Crystal	Symmetry	System	Method	Remark	Result
Co$_{5}$Sn$_{7}$(1 1 0)	I4mm	terminated by half a plane of Sn over Sn	r2SCAN	-	outer atoms move out from slab middle (Sn) -0.31 Å
2H-molybdenum(IV) sulfide	P6$_{3}$/mmc	substitutional Ga impurity at the Mo site ($\mathrm{Ga_{Mo}}$), defect formation energy minimized over growth conditions	r2SCAN+rVV10 with HSE06 band edges	further charges may be stable	formation energy with Fermi level at valence band top (charge +1) 4.18 eV; formation energy with Fermi level at valence band top (charge 0) 3.96 eV; formation energy with Fermi level at valence band top (charge -1) 4.30 eV
LaSi$_{2}$P$_{6}$(1 3 0)	Cmc2$_{1}$	terminated by P over P and 3 P	r2SCAN	-	work function 4.7 eV
rock-salt barium monoxide(1 1 0)	Fm$\bar{3}$m	terminated by half a plane of BaO over BaO	r2SCAN	-	tensile surface stress averaged over directions 0.5 N/m